Simulation summary

[HSE06] Mg5ZnP2BiAs [Amm2]: theoretical min. direct gap = 0.948 eV
[r2SCAN] ordered CdS0.2Se0.8 [Immm]: formation energy = -0.65 eV/atom
[r2SCAN] GeBi3SbTe7 [P3m1]: theoretical energy band gap = 0.52 eV
[PBEsol] SnSSe, two-dimensional crystal, under an in-plane biaxial strain of +0.8%: average nearest-neighbour interatomic distance = 2.631 angstrom, thickness d from the bottommost to the topmost atom = 3.040 angstrom, shortest bond length from S to its first coordination sphere = 2.602 angstrom, maximum distance from S to its first-shell neighbors = 2.602 angstrom
[LDA] PtSnWTe6 [P3m1]: theoretical energy band gap = 0.00 eV
[r2SCAN] CeIr5 [P6/mmm], at 10 GPa: ΔV/V_0 = -3.531 %
[PBEsol] Li2TaNbO6 [R-3], +3% uniaxial strain along [11-20]: E(ε) − E(0) = 6.113 meV/atom, uniaxial stress (tension positive) = 6.471 GPa
[rev-vdW-DF2] ordered W0.5Mo0.5 [Cmmm], +1.5% shear, axes [100] and [001]: D(E) averaged from about 0.2 eV below to about 0.2 eV above E_F = 0.542 states/eV per atom, E(ε) − E(0) = 1.384 meV/atom, shearing stress (τ) = 1.875 GPa
[SevenNet-l3i5 (machine-learned potential)] Pb2ZrNbO6 [P4/mmm], under 12 GPa: volume per atom = 13.5 Å³/atom
[r2SCAN] AgIn2Sn2 [I4mm] (remark: doubtful: this method may have relaxed the cell to another structure than the given one): volume per atom = 24.7 Å³/atom
[SevenNet-0 (machine-learned potential)] MgZnSiO4 [Imma], under uniaxial strain of +1.2% in the [001] direction: E(ε) − E(0) = 0.803 meV/atom, uniaxial stress (tension positive) = 2.163 GPa
[PBEsol] TiCrN2 [P4/mmm]: unit-cell parameter a = 2.939 angstrom, c-axis length = 4.135 angstrom, ρ = 5.944 g/cc, average nearest-neighbour interatomic distance = 2.067 angstrom